First-principles data

r2SCAN with spin–orbit coupling gives electrons in Rb2AgAsS4 [P-1] a S at carrier concentration 1e+18 cm⁻³ and T = 900 K of -649 μV K⁻¹, a S at carrier concentration 1e+19 cm⁻³ and T = 900 K of -451 μV K⁻¹, a S at carrier concentration 1e+20 cm⁻³ and T = 900 K of -263 μV K⁻¹ and a S at carrier concentration 1e+21 cm⁻³ and T = 900 K of -109 μV K⁻¹.

r2SCAN with spin–orbit coupling predicts that holes in AgMgF3 [R-3c] (remark: The holes are so heavy that they may hop rather than move in bands, which the calculation assumes) has a S at carrier concentration 1e+18 cm⁻³ and T = 900 K of 952 μV K⁻¹, a S at carrier concentration 1e+19 cm⁻³ and T = 900 K of 754 μV K⁻¹, a S at carrier concentration 1e+20 cm⁻³ and T = 900 K of 556 μV K⁻¹ and a S at carrier concentration 1e+21 cm⁻³ and T = 900 K of 357 μV K⁻¹.

r2SCAN with spin–orbit coupling gives electrons as charge carriers in Cd2SeS [P3m1, No. 156] a S at carrier concentration 1e+18 cm⁻³ and T = 900 K of -386 μV K⁻¹, a S at carrier concentration 1e+19 cm⁻³ and T = 900 K of -200 μV K⁻¹ and a S at carrier concentration 1e+20 cm⁻³ and T = 900 K of -71 μV K⁻¹.

r2SCAN with spin–orbit coupling predicts that hole carriers in Na2UTeO7 [Ama2, No. 40] (remark: The holes are so heavy that they may hop rather than move in bands, which the calculation assumes) has a S at carrier concentration 1e+18 cm⁻³ and T = 900 K of 813 μV K⁻¹, a S at carrier concentration 1e+19 cm⁻³ and T = 900 K of 614 μV K⁻¹, a S at carrier concentration 1e+20 cm⁻³ and T = 900 K of 416 μV K⁻¹ and a S at carrier concentration 1e+21 cm⁻³ and T = 900 K of 214 μV K⁻¹.

HSE06 gives electrons in Er2O2S [P-3m1] a S at carrier concentration 1e+18 cm⁻³ and T = 900 K of -666 μV K⁻¹, a S at carrier concentration 1e+19 cm⁻³ and T = 900 K of -468 μV K⁻¹, a S at carrier concentration 1e+20 cm⁻³ and T = 900 K of -275 μV K⁻¹ and a S at carrier concentration 1e+21 cm⁻³ and T = 900 K of -114 μV K⁻¹.

r2SCAN with spin–orbit coupling gives hole carriers in CaScO(BO3) [Pnma, No. 62] a S at carrier concentration 1e+18 cm⁻³ and T = 900 K of 783 μV K⁻¹, a S at carrier concentration 1e+19 cm⁻³ and T = 900 K of 585 μV K⁻¹, a S at carrier concentration 1e+20 cm⁻³ and T = 900 K of 387 μV K⁻¹ and a S at carrier concentration 1e+21 cm⁻³ and T = 900 K of 195 μV K⁻¹.

HSE06 with spin–orbit coupling predicts that electrons as charge carriers in SbSiTe3 [R-3, No. 148] has a S at carrier concentration 1e+18 cm⁻³ and T = 900 K of -370 μV K⁻¹, a S at carrier concentration 1e+19 cm⁻³ and T = 900 K of -332 μV K⁻¹, a S at carrier concentration 1e+20 cm⁻³ and T = 900 K of -199 μV K⁻¹ and a S at carrier concentration 1e+21 cm⁻³ and T = 900 K of -88 μV K⁻¹.

r2SCAN with spin–orbit coupling predicts that electrons as charge carriers in NdAsO4 [I4_1/a, No. 88] has a S at carrier concentration 1e+18 cm⁻³ and T = 900 K of -764 μV K⁻¹, a S at carrier concentration 1e+19 cm⁻³ and T = 900 K of -566 μV K⁻¹, a S at carrier concentration 1e+20 cm⁻³ and T = 900 K of -370 μV K⁻¹ and a S at carrier concentration 1e+21 cm⁻³ and T = 900 K of -183 μV K⁻¹.

r2SCAN with spin–orbit coupling gives electrons as charge carriers in CdZnTeSe [R3m, No. 160] a S at carrier concentration 1e+18 cm⁻³ and T = 900 K of -366 μV K⁻¹, a S at carrier concentration 1e+19 cm⁻³ and T = 900 K of -184 μV K⁻¹ and a S at carrier concentration 1e+20 cm⁻³ and T = 900 K of -66 μV K⁻¹.

HSE06 with spin–orbit coupling gives hole carriers in Mg3Ga2Se6 [R3, No. 146] a S at carrier concentration 1e+18 cm⁻³ and T = 900 K of 718 μV K⁻¹, a S at carrier concentration 1e+19 cm⁻³ and T = 900 K of 519 μV K⁻¹, a S at carrier concentration 1e+20 cm⁻³ and T = 900 K of 322 μV K⁻¹ and a S at carrier concentration 1e+21 cm⁻³ and T = 900 K of 129 μV K⁻¹.

r2SCAN with spin–orbit coupling predicts that electrons in Lu3BiO3 [C2/m] (remark: The undoped crystal's own electrons and holes change the coefficient by 10 μV/K or more up to 10¹⁹ per cm³ at 300 K, up to 10²⁰ at 600 K and up to 10²¹ at 900 K, and the second set's often at heavier doping and lower temperature too. Those values, of which some even have their sign reversed, hang on the gap, and on giving electrons and holes the same relaxation time. r2SCAN usually makes a gap too narrow. HSE06 gives these bands a gap of 0.48 eV) has a S at carrier concentration 1e+18 cm⁻³ and T = 900 K of 216 μV K⁻¹, a S at carrier concentration 1e+19 cm⁻³ and T = 900 K of 214 μV K⁻¹, a S at carrier concentration 1e+20 cm⁻³ and T = 900 K of 168 μV K⁻¹ and a S at carrier concentration 1e+21 cm⁻³ and T = 900 K of -136 μV K⁻¹.

r2SCAN with spin–orbit coupling gives hole carriers in Ba(SCN)2 [C2/c, No. 15] (remark: The holes are so heavy that they may hop rather than move in bands, which the calculation assumes) a S at carrier concentration 1e+18 cm⁻³ and T = 900 K of 862 μV K⁻¹, a S at carrier concentration 1e+19 cm⁻³ and T = 900 K of 664 μV K⁻¹, a S at carrier concentration 1e+20 cm⁻³ and T = 900 K of 465 μV K⁻¹ and a S at carrier concentration 1e+21 cm⁻³ and T = 900 K of 269 μV K⁻¹.

r2SCAN with spin–orbit coupling predicts that electrons as charge carriers in shandite-type Co3InSnS2 (remark: The undoped crystal's own electrons and holes change the coefficient by 10 μV/K or more up to 10¹⁹ per cm³ at 300 K, up to 10²⁰ at 600 K and up to 10²¹ at 900 K, and the second set's often at heavier doping and lower temperature too. Those values, of which some even have their sign reversed, hang on the gap, and on giving electrons and holes the same relaxation time. r2SCAN usually makes a gap too narrow. HSE06 gives these bands a gap of 0.62 eV) has a S at carrier concentration 1e+18 cm⁻³ and T = 900 K of 33 μV K⁻¹, a S at carrier concentration 1e+19 cm⁻³ and T = 900 K of 29 μV K⁻¹, a S at carrier concentration 1e+20 cm⁻³ and T = 900 K of -14 μV K⁻¹ and a S at carrier concentration 1e+21 cm⁻³ and T = 900 K of -198 μV K⁻¹.

HSE06 with spin–orbit coupling gives hole carriers in BaAl2Te4 [P4/nbm, No. 125] a S at carrier concentration 1e+18 cm⁻³ and T = 900 K of 666 μV K⁻¹, a S at carrier concentration 1e+19 cm⁻³ and T = 900 K of 468 μV K⁻¹, a S at carrier concentration 1e+20 cm⁻³ and T = 900 K of 275 μV K⁻¹ and a S at carrier concentration 1e+21 cm⁻³ and T = 900 K of 97 μV K⁻¹.

r2SCAN with spin–orbit coupling gives electrons in YMgCuP2 [P3m1] (remark: The undoped crystal's own electrons and holes change the coefficient by 10 μV/K or more up to 10¹⁹ per cm³ at 600 K and up to 10²⁰ at 900 K, and the second set's often at heavier doping and lower temperature too. Those values, of which some even have their sign reversed, hang on the gap, and on giving electrons and holes the same relaxation time. r2SCAN usually makes a gap too narrow. HSE06 gives these bands a gap of 0.77 eV) a S at carrier concentration 1e+18 cm⁻³ and T = 900 K of 8 μV K⁻¹, a S at carrier concentration 1e+19 cm⁻³ and T = 900 K of -127 μV K⁻¹, a S at carrier concentration 1e+20 cm⁻³ and T = 900 K of -280 μV K⁻¹ and a S at carrier concentration 1e+21 cm⁻³ and T = 900 K of -134 μV K⁻¹.

HSE06 with spin–orbit coupling gives hole carriers in BaBOF3 [P2_1/c, No. 14] (remark: The holes are so heavy that they may hop rather than move in bands, which the calculation assumes) a S at carrier concentration 1e+18 cm⁻³ and T = 900 K of 831 μV K⁻¹, a S at carrier concentration 1e+19 cm⁻³ and T = 900 K of 632 μV K⁻¹, a S at carrier concentration 1e+20 cm⁻³ and T = 900 K of 434 μV K⁻¹ and a S at carrier concentration 1e+21 cm⁻³ and T = 900 K of 237 μV K⁻¹.

r2SCAN with spin–orbit coupling gives electrons in CaMgTe2 [R-3m] a S at carrier concentration 1e+18 cm⁻³ and T = 900 K of -683 μV K⁻¹, a S at carrier concentration 1e+19 cm⁻³ and T = 900 K of -485 μV K⁻¹, a S at carrier concentration 1e+20 cm⁻³ and T = 900 K of -293 μV K⁻¹ and a S at carrier concentration 1e+21 cm⁻³ and T = 900 K of -129 μV K⁻¹.

r2SCAN+U with spin–orbit coupling gives hole carriers in CoO2H [R-3m, No. 166] a S at carrier concentration 1e+18 cm⁻³ and T = 900 K of 859 μV K⁻¹, a S at carrier concentration 1e+19 cm⁻³ and T = 900 K of 661 μV K⁻¹, a S at carrier concentration 1e+20 cm⁻³ and T = 900 K of 462 μV K⁻¹ and a S at carrier concentration 1e+21 cm⁻³ and T = 900 K of 266 μV K⁻¹.

r2SCAN with spin–orbit coupling gives hole carriers in HgZn3O4 [Pmn2_1, No. 31] (remark: The undoped crystal's own electrons and holes change the coefficient by 10 μV/K or more up to 10¹⁹ per cm³ at 300 K, up to 10²⁰ at 600 K and up to 10²⁰ at 900 K, and the second set's often at heavier doping and lower temperature too. Those values, of which some even have their sign reversed, hang on the gap, and on giving electrons and holes the same relaxation time. r2SCAN usually makes a gap too narrow. HSE06 gives these bands a gap of 1.22 eV) a S at carrier concentration 1e+18 cm⁻³ and T = 900 K of -94 μV K⁻¹, a S at carrier concentration 1e+19 cm⁻³ and T = 900 K of -80 μV K⁻¹, a S at carrier concentration 1e+20 cm⁻³ and T = 900 K of 133 μV K⁻¹ and a S at carrier concentration 1e+21 cm⁻³ and T = 900 K of 195 μV K⁻¹.

r2SCAN with spin–orbit coupling predicts that electrons as charge carriers in Sm2O2(CN2) [P-3m1, No. 164] has a S at carrier concentration 1e+18 cm⁻³ and T = 900 K of -735 μV K⁻¹, a S at carrier concentration 1e+19 cm⁻³ and T = 900 K of -537 μV K⁻¹, a S at carrier concentration 1e+20 cm⁻³ and T = 900 K of -341 μV K⁻¹ and a S at carrier concentration 1e+21 cm⁻³ and T = 900 K of -155 μV K⁻¹.

r2SCAN with spin–orbit coupling predicts that holes in AgMgAlF6 [P-31c] (remark: The holes are so heavy that they may hop rather than move in bands, which the calculation assumes) has a S at carrier concentration 1e+18 cm⁻³ and T = 900 K of 877 μV K⁻¹, a S at carrier concentration 1e+19 cm⁻³ and T = 900 K of 678 μV K⁻¹, a S at carrier concentration 1e+20 cm⁻³ and T = 900 K of 480 μV K⁻¹ and a S at carrier concentration 1e+21 cm⁻³ and T = 900 K of 280 μV K⁻¹.

r2SCAN with spin–orbit coupling predicts that electrons as charge carriers in Ga2S3 [Cm, No. 8] has a S at carrier concentration 1e+18 cm⁻³ and T = 900 K of -636 μV K⁻¹, a S at carrier concentration 1e+19 cm⁻³ and T = 900 K of -439 μV K⁻¹, a S at carrier concentration 1e+20 cm⁻³ and T = 900 K of -254 μV K⁻¹ and a S at carrier concentration 1e+21 cm⁻³ and T = 900 K of -104 μV K⁻¹.

HSE06 with spin–orbit coupling predicts that electrons in MgTiRhAl [F-43m] has a S at carrier concentration 1e+18 cm⁻³ and T = 900 K of -277 μV K⁻¹, a S at carrier concentration 1e+19 cm⁻³ and T = 900 K of -550 μV K⁻¹, a S at carrier concentration 1e+20 cm⁻³ and T = 900 K of -368 μV K⁻¹ and a S at carrier concentration 1e+21 cm⁻³ and T = 900 K of -182 μV K⁻¹.

r2SCAN with spin–orbit coupling predicts that electrons as charge carriers in BaLaCuSe2S [Cmcm, No. 63] has a S at carrier concentration 1e+18 cm⁻³ and T = 900 K of -576 μV K⁻¹, a S at carrier concentration 1e+19 cm⁻³ and T = 900 K of -379 μV K⁻¹ and a S at carrier concentration 1e+20 cm⁻³ and T = 900 K of -191 μV K⁻¹.